DFT results

PET-OMat-S (machine-learned potential) run on TaMoS4, sheet, +1.5% biaxial strain in its plane finished: strain energy = 6.241 meV per atom, mean in-plane 2D stress (positive = tensile) = 2.042 N/m
PET-OMat-S (machine-learned potential) run on BaCu3O4 (Cmmm, #65), biaxially strained by +2% in the (001) plane finished: strain energy = 11.35 meV per atom, mean in-plane stress σ∥ (positive = tensile) = 5.684 GPa
GGA-PBEsol run on MnVNP (Cc, #9), biaxially strained by +1.6% in the (001) plane finished: strain energy = 3.702 meV per atom, mean in-plane stress σ∥ (positive = tensile) = 3.572 GPa
MACE-MPA-0 (machine-learned potential) run on Sr3NbRu2O9 (Cmmm, #65), under biaxial strain of +2% in the (001) plane, other dimensions fixed finished: strain energy = 10.51 meV per atom, mean in-plane stress σ∥ (positive = tensile) = 6.144 GPa